Computed values

| Crystal | Symmetry | Theory | Result |
|---|---|---|---|
| Ru2 Si2 Y1 | I4/mmm | r2SCAN | shear modulus 88 GPa; Young's modulus 223 GPa |
| Ga1 Hf1 N3 Zn1 | Cc | PBEsol | shear modulus 59 GPa; Young's modulus 157 GPa |
| N2 Ti3 | Immm | r2SCAN+rVV10 | shear modulus 135 GPa; Young's modulus 337 GPa |
| B8 C4 Sc1 Ti3 V4 W4 | Pmm2 | r2SCAN | shear modulus 201 GPa |
| BaC6 | P63/mmc | r2SCAN | shear modulus 95 GPa; Young's modulus 234 GPa |
| Al1 C2 Nb2 Zr1 | Cmcm | r2SCAN | shear modulus 127 GPa; Young's modulus 312 GPa |
| zinc-blende CoN | - | r2SCAN | shear modulus 56 GPa; Young's modulus 152 GPa |
| Mg1 Nb2 O4 | Pbcm | PBEsol | shear modulus 103 GPa; Young's modulus 257 GPa |
| beta-ZrSi | - | PBEsol | shear modulus 99 GPa; Young's modulus 245 GPa |
| Si1 Ta2 | I4/mcm | r2SCAN | shear modulus 125 GPa; Young's modulus 317 GPa |
| Bi1 Sc2 | P4/nmm | r2SCAN+rVV10 | shear modulus 41 GPa; Young's modulus 104 GPa |
| C9 Co1 Cs1 Ni2 Th1 Y3 | Pmn21 | r2SCAN | shear modulus 43 GPa; Young's modulus 111 GPa |
| Cu2 Hf2 O1 Th2 | I4/mmm | r2SCAN | shear modulus 30 GPa; Young's modulus 81 GPa |
| Hf1 Si1 Zr1 | Fmmm | r2SCAN | shear modulus 102 GPa; Young's modulus 247 GPa |
| In3GaN4 | I-42m | r2SCAN | shear modulus 66 GPa; Young's modulus 172 GPa |
| Al1 O1 Sc2 | P63/mmc | r2SCAN | shear modulus 83 GPa; Young's modulus 201 GPa |